| compound | symmetry | case | method | remark | result |
|---|---|---|---|---|---|
| TiPSe | Immm | - | PBEsol+DMFT | - | largest lasting moment of a d shell in the paramagnet 0.061 μB; largest instantaneous moment of a d shell 1.564 μB; mass enhancement of the quasiparticles 1.068 |
| HfNbC | R3m | - | PBEsol+DMFT | - | largest lasting moment of a d shell in the paramagnet 0.097 μB; largest instantaneous moment of a d shell 1.700 μB; mass enhancement of the quasiparticles 1.060 |
| TiV3 | Cmcm | - | PBEsol+DMFT | - | largest lasting moment of a d shell in the paramagnet 0.465 μB; largest instantaneous moment of a d shell 1.987 μB; mass enhancement of the quasiparticles 1.374 |
| Ti3Au2Pb | P4/mmm | - | PBEsol+DMFT | - | largest lasting moment of a d shell in the paramagnet 0.596 μB; largest instantaneous moment of a d shell 1.762 μB; mass enhancement of the quasiparticles 1.502 |
| Sc3Pd2Pt | P4/mmm | - | PBEsol+DMFT | - | largest lasting moment of a d shell in the paramagnet 0.015 μB; largest instantaneous moment of a d shell 0.738 μB; mass enhancement of the quasiparticles 1.005 |
| MnFe5P | P4/mmm | - | PBEsol+DMFT | - | largest lasting moment of a d shell in the paramagnet 0.828 μB; largest instantaneous moment of a d shell 2.193 μB; mass enhancement of the quasiparticles 1.986 |
| ScTiFe3Re | R3m | - | PBEsol+DMFT | not the ground state | largest lasting moment of a d shell in the paramagnet 0.902 μB; largest instantaneous moment of a d shell 2.010 μB; mass enhancement of the quasiparticles 2.013 |
| RhAl3 | Cmcm | - | PBEsol+DMFT | - | largest lasting moment of a d shell in the paramagnet 0.026 μB; largest instantaneous moment of a d shell 1.121 μB; mass enhancement of the quasiparticles 1.030 |
| α-TiAu | - | - | PBEsol+DMFT | - | largest lasting moment of a d shell in the paramagnet 0.101 μB; largest instantaneous moment of a d shell 1.656 μB; mass enhancement of the quasiparticles 1.147 |
| Mn7S3Te4 | Imm2 | in the unit cell of Zn7S3Te4 | PBEsol+DMFT | - | largest lasting moment of a d shell in the paramagnet 4.396 μB; largest instantaneous moment of a d shell 4.451 μB |
| half-Heusler ZrRhSb | - | - | PBEsol+DMFT | - | largest lasting moment of a d shell in the paramagnet 0.000 μB; largest instantaneous moment of a d shell 1.170 μB |
| body-centered cubic Mo | - | -0.8% (110) biaxial strain | PBEsol+DMFT | - | largest lasting moment of a d shell in the paramagnet 0.056 μB; largest instantaneous moment of a d shell 1.745 μB; mass enhancement of the quasiparticles 1.101 |